Calculations on an added calcium atom in borosilicate glass with B:Si = 4:15 (in charge state +2, mean value across supercells) with r²SCAN (remark: the glass is a bond-switching model) yield a Bader charge of Ca in the initial state of the migration of 1.73 e, a total magnetic moment in the initial state of migration of 0.0 μB, a minimum Ca–neighbour separation at the beginning of the migration path of 2.40 Å and a strain energy of the amorphous host at the initial state of the hop of 1.49 eV. Calculations on the aqueous reaction of the OH⁻ ion with MoO2(OH)-NHMoO2OH (a model cluster for the oxidised surface of molybdenum nitride) that breaks the Mo–N bond (3 additional explicit water molecules, 1 M etchant, hydrolysis) with ωB97M-V/SMD//B3LYP-D4 (remark: this method missed its lab check; the metal has fewer neighbors than in many solids, so may react far more easily than its film; the metal may hold too few waters; ωB97M-V's barriers on metals are below measured ones; forms with a further bridge, which can be much lower, were left out) yield a ΔG‡ component at 25 °C from the electronic energy in vacuum of 15.9 kJ mol⁻¹, an implicit solvation term in ΔG‡ (25 °C) of 4.4 kJ mol⁻¹, a ZPE contribution to ΔG‡ at 25 °C of -14.0 kJ mol⁻¹, a thermal enthalpy part of the Gibbs energy barrier at 25 °C of 2.1 kJ mol⁻¹ and an entropy term (-TΔS) of the free energy barrier at 25 °C of -5.2 kJ mol⁻¹.